DFT results

GaFe6 (R-3m, no. 166), (0001) face, 11.4 Å film | DFT (PBEsol) | density of states N(E) averaged over approximately EF ± 0.2 eV: 1.018 states/eV per atom | spin polarization near the Fermi level: -20.58 % | maximum atom-resolved spin moment: 2.927 μB
PtY5S4 (I4/mmm, no. 139), (100) face, 7.8 Å film | DFT (r2SCAN) | density of states N(E) averaged over approximately EF ± 0.2 eV: 0.613 states/eV per atom
In2ZnPd2 (P4/mbm, no. 127), (100) face, 3.4 Å film | optPBE-vdW | density of states N(E) averaged over approximately EF ± 0.2 eV: 0.560 states/eV per atom
CoNi (R-3m), (0001) surface, 8.0 Å film | r²SCAN+rVV10 | density of states N(E) averaged over approximately EF ± 0.2 eV: 1.051 states/eV per atom | spin polarization near the Fermi level: -74.02 % | maximum atom-resolved spin moment: 1.915 μB
Ti3Mo2Pt (P4/mmm), (110) surface, 4.4 Å film | r²SCAN+SOC | density of states N(E) averaged over approximately EF ± 0.2 eV: 1.439 states/eV per atom
InPtMg (I4mm, no. 107), (100) face, 15.6 Å film | DFT (r2SCAN) | density of states N(E) averaged over approximately EF ± 0.2 eV: 0.247 states/eV per atom
Co2AuCuSn4 (P-3m1), (10-10) surface, 3.5 Å film | HISS | density of states N(E) averaged over approximately EF ± 0.2 eV: 0.420 states/eV per atom | spin polarization near the Fermi level: 4.27 % | maximum atom-resolved spin moment: 2.022 μB
NiTiSb (F-43m, no. 216), (110) face, 10.4 Å film | hybrid DFT (HSE06) | density of states N(E) averaged over approximately EF ± 0.2 eV: 0.378 states/eV per atom
In4Ir5Fe (P4/mmm, no. 123) | DFT (PBEsol) | density of states N(E) averaged over approximately EF ± 0.2 eV: 0.497 states/eV per atom | spin polarization near the Fermi level: -16.06 % | GH: 69.59 GPa | Hill-averaged Young's modulus: 187.8 GPa | elastic tensor component C11: 302.8 GPa | elastic tensor component C12: 122.9 GPa
NiPt2Fe, (100)-oriented film, about 9 Å thick, with Mn for the outermost Fe | DFT (PBEsol) | density of states N(E) averaged over approximately EF ± 0.2 eV: 0.997 states/eV per atom | spin polarization near the Fermi level: -28.23 % | maximum atom-resolved spin moment: 3.974 μB
HgTl (Pm-3m), (110) surface, 10.6 Å film | DFT (r2SCAN) (remark: doubtful) | density of states N(E) averaged over approximately EF ± 0.2 eV: 0.491 states/eV per atom
θ-CuGa2 (P4/mmm), (001) surface, 5.8 Å film | v2-sregTM | density of states N(E) averaged over approximately EF ± 0.2 eV: 0.495 states/eV per atom
Ga4Sr3 (Immm, no. 71), (010) face, 4.7 Å film | DFT (PBEsol) (remark: doubtful: the average over energy may be far from the value at the Fermi level itself, and can even change the other way) | density of states N(E) averaged over approximately EF ± 0.2 eV: 0.459 states/eV per atom
CoRuTi2Si2 (Pmn2_1, no. 31), (100) face, 3.8 Å film | r²SCAN+rVV10 | density of states N(E) averaged over approximately EF ± 0.2 eV: 0.750 states/eV per atom
Ag (Fm-3m) | DFT (PBEsol) | density of states N(E) averaged over approximately EF ± 0.2 eV: 0.262 states/eV per atom | average electron speed at the Fermi level: 14.17 10⁵ m/s
MnTaTi2 (P4/mmm, no. 123), (110) face, 4.2 Å film | rev-vdW-DF2 | density of states N(E) averaged over approximately EF ± 0.2 eV: 1.278 states/eV per atom
ZrAgZn2 (Fm-3m), (110) surface, 6.8 Å film | DFT (PBEsol) | density of states N(E) averaged over approximately EF ± 0.2 eV: 0.639 states/eV per atom
Ti4RuAg (P4/mmm), (110) surface, 6.4 Å film | mBEEF | density of states N(E) averaged over approximately EF ± 0.2 eV: 1.265 states/eV per atom
SrPdAuAs2 (P4/nmm), (100) surface, 6.7 Å film | hybrid DFT (HSE06) | density of states N(E) averaged over approximately EF ± 0.2 eV: 0.495 states/eV per atom
TlPdGd (P-62m, no. 189), (10-10) face, 20.0 Å film | hybrid DFT (HSE06) | density of states N(E) averaged over approximately EF ± 0.2 eV: 0.500 states/eV per atom | spin polarization near the Fermi level: -7.59 % | maximum atom-resolved spin moment: 7.213 μB
TaPd2, (001) film, about 12 Å thick, with Pt for the outermost Pd | DFT (LDA) | density of states N(E) averaged over approximately EF ± 0.2 eV: 0.740 states/eV per atom
BiSb2Te4 (R-3m, no. 166) | DFT (LDA) (remark: doubtful) | density of states N(E) averaged over approximately EF ± 0.2 eV: 0.495 states/eV per atom
YbRu2Si2, (100) film, about 8 Å thick, with Fe for the outermost Ru | hybrid DFT (HSE06) (remark: doubtful) | density of states N(E) averaged over approximately EF ± 0.2 eV: 0.241 states/eV per atom
ZrRuAl (Cmcm) | DFT (r2SCAN) | density of states N(E) averaged over approximately EF ± 0.2 eV: 0.530 states/eV per atom